Simulation summary

crystal & space group & method & result \\
\hline
Ir$_5$RhCr$_6$ & No. 71 & DFT (r2SCAN) & Cr-projected spin moment magnitude from a calculation with spin-orbit coupling 2.67 μ_B \\
NpNi$_2$Rb$_2$S$_4$ & No. 12 & DFT (r2SCAN) & Ni-projected spin moment magnitude from a calculation with spin-orbit coupling 1.02 μ_B; Np-projected spin moment magnitude from a calculation with spin-orbit coupling 3.11 μ_B; net μ$_{spin}$ (SOC) 0.88 μB per formula unit \\
Hf3FeRh2 & P4/mmm & DFT (r2SCAN) & Fe-projected spin moment magnitude from a calculation with spin-orbit coupling 1.67 μ_B; Rh-projected spin moment magnitude from a calculation with spin-orbit coupling 0.24 μ_B; net μ$_{spin}$ (SOC) 1.41 μB per formula unit \\
U$_2$CsS$_4$ & No. 10 & r²SCAN+rVV10 & U-projected spin moment magnitude from a calculation with spin-orbit coupling 2.09 μ_B; net μ$_{spin}$ (SOC) 4.77 μB per formula unit \\
IrRhCoNb & No. 47 & DFT (r2SCAN) & Co-projected spin moment magnitude from a calculation with spin-orbit coupling 1.62 μ_B \\
PuTl$_2$O$_4$ & No. 12 & DFT (r2SCAN) & Pu-projected spin moment magnitude from a calculation with spin-orbit coupling 1.58 μ_B \\
K4Pu3ZrTe8 & R-3m & r²SCAN+rVV10 & Pu-projected spin moment magnitude from a calculation with spin-orbit coupling 4.90 μ_B; Zr-projected spin moment magnitude from a calculation with spin-orbit coupling 0.30 μ_B; net μ$_{spin}$ (SOC) 15.57 μB per formula unit \\
RaFe$_2$CmO$_5$ & No. 123 & r²SCAN+U & Fe-projected spin moment magnitude from a calculation with spin-orbit coupling 3.67 μ_B; absolute local spin moment on curium including SOC 6.34 μ_B \\
PtK$_5$O$_2$Te & No. 123 & r²SCAN+rVV10 & Pt-projected spin moment magnitude from a calculation with spin-orbit coupling 0.38 μ_B; O-projected spin moment magnitude from a calculation with spin-orbit coupling 0.20 μ_B \\
SrMnSbF & P4/nmm & DFT (r2SCAN) & Mn-projected spin moment magnitude from a calculation with spin-orbit coupling 4.12 μ_B \\
IrRuYbBa$_3$O$_9$ & No. 186 & DFT (r2SCAN) & Yb-projected spin moment magnitude from a calculation with spin-orbit coupling 0.79 μ_B; Ru-projected spin moment magnitude from a calculation with spin-orbit coupling 1.17 μ_B; Ir-projected spin moment magnitude from a calculation with spin-orbit coupling 0.09 μ_B \\
Rb2TlFeO4 & I-4 & r²SCAN+U & Fe-projected spin moment magnitude from a calculation with spin-orbit coupling 3.74 μ_B \\